We ran LDA on Co$_{3}$AuSb$_{12}$ [R-3, #148] and found that its DOS within ~0.4 eV of E$_{F}$ is 0.441 states/eV per atom.

We ran LDA on neutral S$_{\mathrm{Pb}}$ (site 3 of 3) in Pb$_{3}$Zn$_{2}$S$_{5}$ [Cm, #8] (supercell size: 30 atoms, reference: pure elements) (remark: doubtful: it includes the strain energy of another functional's geometry) and found that its defect formation enthalpy ΔH$_{f}$ is 2.06 eV.